Within PBEsol+D3(BJ), the (001) surface of orthorhombic distrontium cuprate (Sr2CuO3) (Immm) (18.8 Å thick film) is found to have a WF of 2.19 eV.
A (001) thin film of scandium monosulfide (ScS) (approximately 8 Å thick, with Y on the outermost Sc sites) was studied in DFT (LDA), where its WF equals 2.61 eV.
Within DFT (LDA), the (010) monoclinic Ni1 Pt1 Ru2 surface (Cm) (4.0 Å thick film) is found to have a WF of 5.09 eV.
the (100) FeB-type zirconium monogermanide surface (7.0 Å thick film) was studied in DFT-PBEsol, where its WF equals 2.84 eV.
The (10-10) surface of Ta2ZrN3 (P-62m) (4.6 Å film) was studied in optB88-vdW, where its WF equals 5.15 eV.
Within PBE+D3(BJ), a 2D form of trigonal Nb1 S8 Sn3 (P-3m1) (N = 2 layers) (remark: doubtful: the cells may differ in a second way, such as a distortion that only some of them made, so their differences needn't come from the stated change) is found to have a WF of 5.74 eV.
Within optB88-vdW, the (110) tetragonal Co1 Ru1 Si2 surface (P4/mmm) (4.1 Å thick film) is found to have a WF of 5.18 eV.
Within DFT-r2SCAN, the (100) surface of TiNiAl2 (I4/mmm) (6.5 Å film) (remark: doubtful) is found to have a WF of 4.32 eV.
A sheet of RuFeCl6 (R3) (2 layers) was studied in rev-vdW-DF2 (remark: doubtful), where its WF equals 6.50 eV.
Within DFT-PBEsol, the (100) orthorhombic ordered NiGe0.5Si0.5 surface (Pmn2_1) (6.7 Å thick film) is found to have a WF of 4.73 eV.
Within DFT-PBE, the (0001) surface of dhcp Pd (P63/mmc) (4.5 Å film) is found to have a WF of 5.23 eV. When Pd (Fm-3m) is measured, the work function is 5 eV (polycrystal, outgassed and annealed at high temperature in high vacuum).
the (110) tetragonal Co1 Rh1 surface (P4/mmm) (3.8 Å thick film) was studied in DFT (LDA), where its WF equals 4.92 eV.
the (111) cubic Ca1 Cd3 surface (Pm-3m) (7.9 Å thick film) was studied in DFT-PBEsol, where its WF equals 3.40 eV.
Within DFT-PBE, the (111) δ-titanium dihydride surface (17.9 Å thick film) is found to have a WF of 4.15 eV.
Within DFT-PBEsol, As_S (4-fold site) in a sheet of hafnium trisulfide (HfS3) (x_As = 8.33%) is found to have a WF of 5.49 eV.
Within DFT (LDA), the (110) orthorhombic Fe2 Pd1 Pt1 surface (Pmmm) (8.7 Å thick film) is found to have a WF of 5.11 eV.